Formula  Symmetry  Functional  Result
clinopyroxene-type VLiO3  -  r²SCAN  electrons per atom (filled shells, V 3d) 2.9; band centre from the valence band top (filled shells, V 3d) -2.99 eV; electrons per atom (filled shells, O 2p) 4.8; band centre from the valence band top (filled shells, O 2p) -1.99 eV
VMn2Ga5  I4/mmm  r²SCAN  electrons per atom (filled shells, V 3d) 4.0; band centre from the Fermi level (filled shells, V 3d) -1.47 eV; electrons per atom (filled shells, Mn 3d) 5.8; band centre from the Fermi level (filled shells, Mn 3d) -2.57 eV; electrons per atom (filled shells, Ga 4s) 1.1; band centre from the Fermi level (filled shells, Ga 4s) -7.07 eV
CaAgTiP3O12  R3c  r²SCAN  electrons per atom (filled shells, O 2p) 5.0; band centre from the valence band top (filled shells, O 2p) -3.43 eV
PdPt14Ga  Amm2  r²SCAN  electrons per atom (filled shells, Ga 4p) 2.2; band centre from the Fermi level (filled shells, Ga 4p) -4.83 eV
Ni6YGe4  P-6m2  r²SCAN  electrons per atom (filled shells, Y 4d) 2.3; band centre from the Fermi level (filled shells, Y 4d) -3.21 eV; electrons per atom (filled shells, Ni 3d) 8.9; band centre from the Fermi level (filled shells, Ni 3d) -2.27 eV; electrons per atom (filled shells, Ge 4s) 1.4; band centre from the Fermi level (filled shells, Ge 4s) -9.70 eV
Cu2IrBa8  C2/m  r2SCAN+rVV10  electrons per atom (filled shells, Ba 5p) 6.0; band centre from the Fermi level (filled shells, Ba 5p) -14.36 eV; electrons per atom (filled shells, Ir 5d) 8.8; band centre from the Fermi level (filled shells, Ir 5d) -2.14 eV; electrons per atom (filled shells, Cu 3d) 9.9; band centre from the Fermi level (filled shells, Cu 3d) -2.86 eV
Pb2AgTeO6  R3  r²SCAN  electrons per atom (filled shells, Ag 4d) 9.8; band centre from the Fermi level (filled shells, Ag 4d) -1.87 eV; electrons per atom (filled shells, Pb 6s) 1.8; band centre from the Fermi level (filled shells, Pb 6s) -5.93 eV; electrons per atom (filled shells, Pb 6p) 0.9; band centre from the Fermi level (filled shells, Pb 6p) -3.63 eV
MoTiGe  Pnma  r²SCAN  electrons per atom (filled shells, Ti 3d) 2.9; band centre from the Fermi level (filled shells, Ti 3d) -2.03 eV; electrons per atom (filled shells, Mo 4d) 5.4; band centre from the Fermi level (filled shells, Mo 4d) -2.76 eV; electrons per atom (filled shells, Ge 4s) 1.3; band centre from the Fermi level (filled shells, Ge 4s) -9.80 eV
InCa2N  R-3m  r²SCAN  electrons per atom (filled shells, In 5s) 1.5; band centre from the Fermi level (filled shells, In 5s) -4.78 eV; electrons per atom (filled shells, In 5p) 2.1; band centre from the Fermi level (filled shells, In 5p) -1.76 eV; electrons per atom (filled shells, N 2p) 4.9; band centre from the Fermi level (filled shells, N 2p) -1.52 eV
Ba2ZnSn2  C2/m  r²SCAN  electrons per atom (filled shells, Sn 5p) 3.8; band centre from the Fermi level (filled shells, Sn 5p) -1.90 eV
Pb2HfS4  Pbam  r2SCAN+rVV10  electrons per atom (filled shells, Pb 6s) 1.9; band centre from the valence band top (filled shells, Pb 6s) -7.08 eV; electrons per atom (filled shells, Pb 6p) 1.5; electrons per atom (filled shells, Hf 5d) 2.5; electrons per atom (filled shells, S 3p) 4.7; band centre from the valence band top (filled shells, S 3p) -2.62 eV
Pd8Mg2Se  Immm  r²SCAN  electrons per atom (filled shells, Pd 4d) 9.4; band centre from the Fermi level (filled shells, Pd 4d) -2.63 eV; electrons per atom (filled shells, Se 4p) 4.2; band centre from the Fermi level (filled shells, Se 4p) -5.69 eV